Simulation summary

## stannite-type ZnCu<sub>2</sub>SiTe<sub>4</sub>
DD-RSH-CAM with spin-orbit coupling results
computed E<sub>g</sub>^dir − E<sub>g</sub> (DD-RSH-CAM): 0.10 eV

## LaYO<sub>4</sub> (Cm)
DD-RSH-CAM with spin-orbit coupling results
computed E<sub>g</sub>^dir − E<sub>g</sub> (DD-RSH-CAM): 0.00 eV

## RbZnCl3 (P21)
DD-RSH-CAM with spin-orbit coupling results
computed E<sub>g</sub>^dir − E<sub>g</sub> (DD-RSH-CAM): 0.00 eV

## ZrMg<sub>2</sub>O<sub>4</sub> (Imma)
DD-RSH-CAM with spin-orbit coupling results
computed E<sub>g</sub>^dir − E<sub>g</sub> (DD-RSH-CAM): 0.00 eV

## Cd(C4H4N2)(SCN)2 (C2/m)
DD-RSH-CAM with spin-orbit coupling results
computed E<sub>g</sub>^dir − E<sub>g</sub> (DD-RSH-CAM): 0.17 eV

## olivine-type Ca<sub>2</sub>GeO<sub>4</sub>
DD-RSH-CAM with spin-orbit coupling results
computed E<sub>g</sub>^dir − E<sub>g</sub> (DD-RSH-CAM): 0.07 eV

## BiMg2O4 (Pmna)
DD-RSH-CAM with spin-orbit coupling results
computed E<sub>g</sub>^dir − E<sub>g</sub> (DD-RSH-CAM): 0.21 eV

## YbBr<sub>2</sub> (Pbca)
DD-RSH-CAM with spin-orbit coupling results
computed E<sub>g</sub>^dir − E<sub>g</sub> (DD-RSH-CAM): 0.00 eV

## Ba3MgNb2O9 (P-3m1)
DD-RSH-CAM with spin-orbit coupling results
computed E<sub>g</sub>^dir − E<sub>g</sub> (DD-RSH-CAM): 0.23 eV

## TiHf<sub>2</sub>O<sub>6</sub> (P4<sub>2</sub>/mnm)
DD-RSH-CAM with spin-orbit coupling results
computed E<sub>g</sub>^dir − E<sub>g</sub> (DD-RSH-CAM): 0.04 eV

## Zn<sub>2</sub>Cd<sub>3</sub>TeSe<sub>4</sub> (Imm2)
DD-RSH-CAM with spin-orbit coupling results
computed E<sub>g</sub>^dir − E<sub>g</sub> (DD-RSH-CAM): 0.00 eV

## MgLiN (Pnma)
DD-RSH-CAM results
computed E<sub>g</sub>^dir − E<sub>g</sub> (DD-RSH-CAM): 0.00 eV

## HgMg<sub>3</sub>Te<sub>4</sub> (R3m)
DD-RSH-CAM with spin-orbit coupling results
computed E<sub>g</sub>^dir − E<sub>g</sub> (DD-RSH-CAM): 0.00 eV

## scheelite-type MoPbO<sub>4</sub>
DD-RSH-CAM with spin-orbit coupling results
computed E<sub>g</sub>^dir − E<sub>g</sub> (DD-RSH-CAM): 0.15 eV

## Zn<sub>2</sub>Ca<sub>2</sub>P<sub>3</sub> (C2/m)
DD-RSH-CAM with spin-orbit coupling results
computed E<sub>g</sub>^dir − E<sub>g</sub> (DD-RSH-CAM): 0.06 eV

## chalcopyrite MgSiP<sub>2</sub>
DD-RSH-CAM results
computed E<sub>g</sub>^dir − E<sub>g</sub> (DD-RSH-CAM): 0.00 eV

## Al<sub>2</sub>Ca<sub>4</sub>Si<sub>2</sub>O<sub>11</sub> (C2)
DD-RSH-CAM results
computed E<sub>g</sub>^dir − E<sub>g</sub> (DD-RSH-CAM): 0.00 eV

## HfSi<sub>2</sub>O<sub>6</sub> (C2/c)
DD-RSH-CAM with spin-orbit coupling results
computed E<sub>g</sub>^dir − E<sub>g</sub> (DD-RSH-CAM): 0.00 eV

## AlF<sub>3</sub> (C2/m)
DD-RSH-CAM results
computed E<sub>g</sub>^dir − E<sub>g</sub> (DD-RSH-CAM): 0.03 eV

## SnZrO<sub>4</sub> (Cmmm)
DD-RSH-CAM with spin-orbit coupling results
computed E<sub>g</sub>^dir − E<sub>g</sub> (DD-RSH-CAM): 0.00 eV

## Al<sub>2</sub>Zn<sub>2</sub>S<sub>5</sub> (P2<sub>1</sub>)
DD-RSH-CAM with spin-orbit coupling results
computed E<sub>g</sub>^dir − E<sub>g</sub> (DD-RSH-CAM): 0.00 eV

## CdSnO3 (Pnma)
DD-RSH-CAM with spin-orbit coupling results
computed E<sub>g</sub>^dir − E<sub>g</sub> (DD-RSH-CAM): 0.00 eV

## K2Si4O9 (P-1)
DD-RSH-CAM results
computed E<sub>g</sub>^dir − E<sub>g</sub> (DD-RSH-CAM): 0.09 eV

## wurtzite BeO
DD-RSH-CAM results
computed E<sub>g</sub>^dir − E<sub>g</sub> (DD-RSH-CAM): 0.00 eV